PBEsol run on BaIr2Ga5 (Immm) finished: elastic Debye temperature = 240.8 K
LDA run on PbHgS2 (P4/mmm) finished: elastic Debye temperature = 212.5 K
PBEsol run on Na6H2ClF3 (Cm) finished: elastic Debye temperature = 411.3 K
PBEsol run on tetragonal Li2MgSnTe4 (I-4, #82) finished: elastic Debye temperature = 150.6 K
r2SCAN run on rhombohedral KGdSSe (R3m, #160) finished: elastic Debye temperature = 265.8 K
BEEF-vdW run on rhombohedral RbRhS2 (R3m, #160) finished: elastic Debye temperature = 309.2 K
PBEsol run on Na2GaBO4 (I-4) finished: elastic Debye temperature = 548.1 K
PET-OMAD-S (machine-learned potential) run on monoclinic In4AlN3As2 (Cm, #8) finished: elastic Debye temperature = 306.4 K